Within HSE06 hybrid DFT, SrReN3 (space group C2/c) is found to have a calculated least direct gap of 3.08 eV and a calculated band gap with spin-orbit coupling of 2.96 eV.
Within HSE06 hybrid DFT, enstatite (MgSiO3) is found to have a calculated least direct gap of 6.77 eV. In experiments on it, the band gap is 8.8 eV (enstatite, 300 K, normal-incidence specular reflectance).
Ca1 O8 V2 Zr1 (space group C2/c) was studied in HSE06 hybrid DFT, where its calculated least direct gap equals 4.24 eV.
Within HSE06 hybrid DFT, Ca1 Cl6 Tl4 (space group R-3c) is found to have a calculated least direct gap of 4.52 eV.